Computed values

The reaction B-O + H2O → B-OH + H-O of one molecule with one B-O bond in borosilicate glass with four B to 15 Si (modelled as Si30B8O72) (at one 1.37 Å bond picked for a low transition state, with the attacked B bonded to 3 O, and the leaving O to 1 B and 1 Si at an angle of 124° to the bond, in the product) was studied in r²SCAN+rVV10 (remark: the glass is a bond-switching model), where its distance between the attacked B and the leaving O equals 3.11 angstrom, its r(B_attacked–O_molecule) equals 1.38 angstrom, its distance between the attacking molecule's oxygen and the transferring hydrogen equals 1.77 angstrom and its d(O_leaving–H_transferred) equals 0.98 angstrom.
The reaction B-O + H2 → B-H + H-O of one molecule with one B-O bond in BPSG oxide with atomic ratios B/Si = 3/14 and P/Si = 2/14 (simulation cell Si28B6P4O75) (product structure for a typical bond of length 1.35 Å, where the B under attack has 3 O neighbors and the departing O has 1 B and 1 Si, at 149° to the bond) was studied in r²SCAN+rVV10 (remark: the glass is a bond-switching model; the attacked bond doesn't fully break), where its distance between the attacked B and the leaving O equals 1.62 angstrom, its distance from the molecule-derived attacking H to the attacked B site equals 1.22 angstrom, its r(attacking H···transferred H) equals 3.00 angstrom and its d(O_leaving–H_transferred) equals 1.01 angstrom.